Calculated properties

Formula; Symmetry; System; Functional; Remark; E_form [eV/atom]
LaY; P-6m2, hexagonal; -; MACE-MPA-0 (machine-learned potential); -; 0.03
WNbCrN3; R32; -; SevenNet-l3i5 (machine-learned potential); -; -0.45
O4TiV; I-4m2, tetragonal; -; PW91; doubtful: it includes the strain energy of another functional's geometry; -2.68
ordered InAs0.5Sb0.5; P3m1, trigonal; -; MS2; doubtful: it includes the strain energy of another functional's geometry; -0.13
Hf2O6PbSr; P-6m2, hexagonal; -; LAK; -; -2.86
ScCdSi; P-6m2; -; PBE; -; -0.25
InNaO; P-42m, tetragonal; -; r2SCAN; -; -0.80
AlGaMn2Sn2; P4mm, tetragonal; spins ferromagnetic; LAK; doubtful: it includes the strain energy of another functional's geometry; 0.06